Calculated properties

LDA+SOC gives trigonal Li₂SnBr₆ in No. 162 a mh* (harmonic average over directions) of 0.885 m_0.
PBEsol predicts that tetragonal Ru₂NiAl₃ in No. 123 (+1.6% uniaxial strain along [001], other dimensions held) has a density of electronic states g(E) within roughly 0.2 eV on either side of the Fermi level of 0.563 states/eV per atom, an E(ε) − E(0) of 3.070 meV atom⁻¹ and an axial stress under uniaxial loading (tensile positive) of 5.099 GPa.
MS-B86bl gives trigonal BaRuSbO₆ in No. 149 a magnetic moment per atom of 0.33 Bohr magnetons per atom.
HSE06+D3 gives La2Y2O4I3Br in I4mm (on the lattice of La2Bi2O4I3Br) a calculated minimum vertical band gap of 4.738 eV.
PBEsol gives cubic MnAl in No. 221 (spins up-up-down-down) a ρ of 5.470 g/cm^3 and an average nearest-neighbor distance of 2.530 Å. In experiments on MnAl (τ (L1_0), P4/mmm), the density is 5.2 g/cm³.
PBEsol predicts that trigonal NaInTiF₆ in No. 149 has a cell parameter a of 5.700 Å, a c lattice constant of 5.406 Å, a ρ of 3.272 g/cm^3 and an average nearest-neighbor distance of 2.022 Å.
LDA predicts that orthorhombic CH₄N₂Te in No. 62 has an average electron effective mass of 1.15 m_0.
PBEsol predicts that tetragonal BaTiO3 in P4mm (+2.4% uniaxial strain along [110]) has an E(ε) − E(0) of 5.834 meV atom⁻¹ and an axial stress under uniaxial loading (tensile positive) of 6.296 GPa.
PBEsol predicts that cubic WAgCoCu in No. 216 has a calculated bandgap energy of 0.00 eV.
PBEsol gives triclinic ordered Ir₂Te₁.₂₅S₁.₇₅ in No. 1 an average volume per atom of 18.4 A^3/atom.
PBEsol predicts that rhombohedral USn in No. 166 (+2.4% uniaxial strain along [0001], other dimensions held) (remark: without LO-TO splitting) has a highest-frequency Γ mode without LO–TO splitting of 136 cm-1.
MACE-MPA-0 (machine-learned potential) predicts that orthorhombic K₂TlPO₄ in No. 44 has a GH of 11.75 GPa, a polycrystalline Young's modulus (Hill) of 31.41 GPa, a Poisson's ratio (Hill) of 0.337, a polycrystalline longitudinal elastic wave velocity vl of 3.332 km/s, a speed of sound (shear waves, polycrystal) of 1.652 km/s and a Debye temperature (elastic) of 209.8 K.